Calculations on Ni substituting for Ga in Ga3AlP4 (P-43m, #215) (atomically ordered alloy) with HSE06 (remark: this method missed its lab check on levels) yield a zero-phonon line for hole capture in charge state -2 of 1.66 eV, a lattice relaxation energy for hole capture by the -2 charge state of 0.16 eV, a mean phonon energy Eph for capture of a hole by the -2 charge state of 30 meV, a Huang–Rhys factor S (lower bound, hole capture, q = -2) of 5.4, a classical activation energy for non-radiative capture of a hole by the defect with charge -2 of 3.43 eV and a PL band maximum ħω_max for radiative capture of a VBM hole in charge state -2 of 1.50 eV.